Simulation summary

crystal  space group  method  formation energy from the elements [eV/atom]  expt.
Y3CTe  Cmcm  r²SCAN  -0.91  -
Y3WO7  Cmcm  r²SCAN+U  -3.46  -
PbSc4Se3  I4/mmm  r²SCAN  -1.48  -
CdAlSbTe  R3m  HSEsol  -0.38  -
Rb3O  P6_3/mcm  r²SCAN  -0.81  -
Zr3NbO  P4/mbm  r²SCAN  -1.14  -
Mn3Ta2O8  I41/a  r²SCAN+U  -2.68  -
Ge2VO6  P4_2/mnm  r²SCAN+U  -2.10  -
Hf2ZrN  C2221  r²SCAN  -1.05  -
CdAl4Sb4S  R3m  HSE  -0.40  -
ScMg2Sn  P4/mmm  r²SCAN  -0.40  -
MgAg2Cd  Fm-3m  r²SCAN  -0.16  -
KNb6Se8  P-3  r²SCAN  -1.09  -
Te2SeO7  Pmn21  r²SCAN+rVV10  -0.95  -
Ag2SiTe2Se  Cmc2_1  r²SCAN  -0.15  -
kesterite Ag2ZnGeS4  I-4  r²SCAN  -0.49  Ag2ZnGeS4 (phase not stated): formation enthalpy = -449.2 kJ/mol (298 K)
Ca2FeTaO6  P21/m  r²SCAN  -2.93  -
SiSe  Pnma  r²SCAN+rVV10  -0.33  -
ScPO4  Cmcm  r²SCAN+U  -3.20  -
CaBr2·2H2O  C2/m  r²SCAN+rVV10  -1.50  -
chalcopyrite CuAlS2  -  r²SCANh  -1.02  -
LiMnCl3  R-3  r²SCAN  -1.79  -
Ho3As2S  Immm  r²SCAN  -2.01  -
Ga3AlP4  I-42m  r²SCAN  -0.58  -
Pb3SnTe4  Pm-3m  r²SCAN+rVV10  -0.43  -
CsCd2I5  P2_1/m  r²SCAN+rVV10  -0.94  -
CaPbTe2  P4/mmm  r²SCAN+rVV10  -1.20  -
SrSnS3  Pnma  HSE06+D3  -1.35  -
TlBrF  Pm  r²SCAN  -1.36  -
Cu3Se2S  Cmcm  r²SCAN  -0.24  -
HfSiSe  P4/nmm  r²SCAN  -1.10  -
LiCuIn2Se4  I-4  r²SCAN+rVV10  -0.78  -